r²SCAN+rVV10 gives the (110) surface of CrTiZrN3 (space group I4mm) (6.5 Å film) (remark: doubtful: it includes the strain energy of another functional's geometry) a surface energy per unit area of 1.50 J m-2.

DFT-r2SCAN gives a (10-10)-oriented surface of Fe1 Ni2 (space group P-62m) (5.9 Å slab) (remark: doubtful: it includes the strain energy of another functional's geometry) a surface energy per unit area of 2.22 J m-2.

PET-OMAD-S (machine-learned potential) predicts that a (010)-oriented surface of Au1 Bi1 Ca1 Se3 (space group P21/m) (4.0 Å slab) has a surface energy per unit area of 0.35 J m-2.

DFT-HSE06 predicts that a (11-20)-oriented surface of Cr1 Mo2 N4 V1 (space group P-6m2) (5.5 Å slab) (remark: doubtful: it includes the strain energy of another functional's geometry) has a surface energy per unit area of 2.64 J m-2.

r²SCAN+SOC predicts that the (100) surface of Ta2AuAl (space group I4/mmm) (3.9 Å film) (remark: doubtful: it includes the strain energy of another functional's geometry) has a surface energy per unit area of 2.25 J m-2.

HISS gives a (110)-oriented surface of Hf5 Ru4 V1 (space group P4/mmm) (4.5 Å slab) (remark: not the ground state; doubtful: it includes the strain energy of another functional's geometry) a surface energy per unit area of 2.47 J m-2.

TM gives a (100)-oriented surface of Ag5 Al3 (space group C2/m) (4.6 Å slab) (remark: doubtful: it includes the strain energy of another functional's geometry) a surface energy per unit area of 1.28 J m-2.

DFT-PBEsol predicts that a (10-10)-oriented surface of Cu1 Zn6 Zr2 (space group P-3m1) (9.3 Å slab) has a surface energy per unit area of 1.57 J m-2.

DFT-HSE06 predicts that a (100)-oriented surface of Au2 Ni4 Sn7 (space group C2/m) (19.7 Å slab) (remark: doubtful: it includes the strain energy of another functional's geometry) has a surface energy per unit area of 0.89 J m-2.

PET-OMAD-S (machine-learned potential) predicts that a (001)-oriented surface of indium(II) iodide (space group Pnna) (11.0 Å slab) has a surface energy per unit area of 0.04 J m-2.

PET-OMat-S (machine-learned potential) predicts that the (010) surface of Cd2Zn3Se2Te3 (space group Cm) (4.3 Å film) has a surface energy per unit area of 0.18 J m-2.

MACE-MPA-0 (machine-learned potential) gives a (010)-oriented surface of B4 Fe1 Hf1 (space group Cmmm) (9.0 Å slab) a surface energy per unit area of 2.67 J m-2.

DFT-r2SCAN predicts that the (110) surface of SrCa2Al (space group P4mm) (5.4 Å film) has a surface energy per unit area of 0.53 J m-2.

DFT-r2SCAN predicts that a (100)-oriented surface of lithium hexafluoroplatinate(IV) (space group P42/mnm) (4.6 Å slab) has a surface energy per unit area of 1.16 J m-2.

r²SCAN+SOC gives the (010) surface of YPt2In (space group P21/m) (8.7 Å film) (remark: doubtful: it includes the strain energy of another functional's geometry) a surface energy per unit area of 1.42 J m-2.

DFT-HSE06 predicts that a (001)-oriented surface of N1 O1 Sc2 (space group C2/c) (4.4 Å slab) (remark: doubtful: it includes the strain energy of another functional's geometry) has a surface energy per unit area of 1.33 J m-2.

DFT-HSE06 gives a (110)-oriented surface of wurtzite-derived Mg2SbN3 (10.2 Å slab) a surface energy per unit area of 1.76 J m-2.

MACE-MPA-0 (machine-learned potential) gives the (10-10) surface of Sc2TiB6 (space group P6/mmm) (9.3 Å film) a surface energy per unit area of 2.70 J m-2.

DFT-r2SCAN gives a (100)-oriented surface of K1 La1 Na1 Nb1 O5 (space group P4/nmm) (5.8 Å slab) a surface energy per unit area of 0.88 J m-2.

DFT-r2SCAN gives a (0001)-oriented surface of Pt2 Rh7 (space group P-31m) (19.8 Å slab) a surface energy per unit area of 2.37 J m-2.

PET-OMat-S (machine-learned potential) gives a (010)-oriented surface of Au2 S4 Sn1 Sr1 (space group I222) (7.6 Å slab) a surface energy per unit area of 0.27 J m-2.

PET-MAD-S 1.6 (machine-learned potential) predicts that a (11-20)-oriented surface of Ga1 O2 V1 (space group R-3m) (6.9 Å slab) has a surface energy per unit area of 1.52 J m-2.

r²SCAN+rVV10 predicts that a (11-20)-oriented surface of Mg1 Pb4 S2 Se3 (space group R3m) (6.2 Å slab) (remark: doubtful: the cells may differ in a second way, such as a distortion that only some of them made, so their differences needn't come from the stated change) has a surface energy per unit area of 0.65 J m-2.

rMS-RPBEl predicts that a (110)-oriented surface of Li1 Mg1 Pt1 Sb1 (space group F-43m) (4.6 Å slab) (remark: doubtful: it includes the strain energy of another functional's geometry) has a surface energy per unit area of 0.65 J m-2.

MACE-MPA-0 (machine-learned potential) gives the (001) surface of Pd8AuSn2 (space group Immm) (6.0 Å film) a surface energy per unit area of 1.31 J m-2.

BEEF-vdW gives the (110) surface of Mg2Zn3Ga4 (space group Fmmm) (6.6 Å film) (remark: doubtful: it includes the strain energy of another functional's geometry) a surface energy per unit area of 0.61 J m-2.

PET-OMAD-S (machine-learned potential) gives a (010)-oriented surface of Cd2 Se3 Zn1 (space group Imm2) (12.6 Å slab) a surface energy per unit area of 0.34 J m-2.

MACE-MPA-0+D3(BJ) (machine-learned potential) gives a (11-20)-oriented surface of ordered In0.25Al0.75P0.5As0.5 (space group R3m) (10.0 Å slab) a surface energy per unit area of 0.87 J m-2.

HISS predicts that the (100) surface of YGeS (space group I4/mmm) (3.7 Å film) (remark: doubtful: it includes the strain energy of another functional's geometry) has a surface energy per unit area of 0.84 J m-2.

DFT (LDA) predicts that a (10-10)-oriented surface of S3 Sc2 Y1 (space group P-3m1) (6.4 Å slab) (remark: doubtful: it includes the strain energy of another functional's geometry) has a surface energy per unit area of 1.57 J m-2.

DFT-r2SCAN gives a (100)-oriented surface of B2 Ni1 Rh3 (space group C2/m) (10.9 Å slab) a surface energy per unit area of 2.42 J m-2.

DFT-r2SCAN gives a (100)-oriented surface of Ge3 Ir1 Sr1 (space group I4mm) (13.3 Å slab) a surface energy per unit area of 0.94 J m-2.